Calculated properties

formula & system & theory & remark & formation energy ΔE$_{f}$ with respect to gaseous NH$_{3}$ and H$_{2}$ [eV] & change in E$_{ads}$ with respect to the pristine surface (positive = less strongly bound) [eV] \\
\hline
NH$_{2}$(ads) on N-precovered Ru(0001) with an N areal density of 5.9 × 10^14 cm⁻² & 1.02 nm² surface supercell & RPBE//rev-vdW-DF2 & the same calculation in rev-vdW-DF2 missed its lab check on clean surfaces & 0.02 & 0.21 \\